Simulation summary

With DD-r2SCAN, we obtain for iridium at a substitutional site (IrSi) in diamond cubic Si (space group Fd-3m, cubic) (total spin moment of 1 μB in the 0 charge state and 0 μB in the -1 charge state) (remark: such values missed their lab check) a luminescence band width at 0 K for capture of a hole by the defect with charge -1 of 0.11 eV.
Calculations on the titanium–vacancy complex (TiHf–VO) in monoclinic HfO2 (O site, CN = 3 (Hf), d_avg = 2.08 Å, M = 0 μB (q = +2), 1 μB (q = +1)) with HISS (remark: the host also self-traps holes; such values missed their lab check) yield a luminescence band width at 0 K for capture of a hole by the defect with charge +1 of 0.60 eV.